LDA predicts that CsCl-type ruthenium monoaluminide (-0.5% biaxial strain in the (110) plane) has a density of states within about 0.2 eV of the Fermi energy of 0.751 states/eV per atom, a ⟨v_F⟩ of 5.840 10⁵ m/s, a directionally averaged bare plasma frequency of 8.031 eV, a direction-averaged ρλ of 5.456 10⁻¹⁶ Ω m², a strain energy per atom of 0.954 meV/atom and a mean in-plane stress (negative in compression) of -2.290 GPa. HSE03 gives Hf2TiMoN4 [P2/m] a calculated E_gap of 0.00 eV. HSE06 predicts that La₄SnSe₃ [I4/mmm] (remark: without LO-TO splitting) has a top zone-centre optical mode of 176 cm⁻¹. MS0 predicts that Ca₂Cu₂SiGe [P-6m2] has a density of states within about 0.2 eV of the Fermi energy of 0.691 states/eV per atom.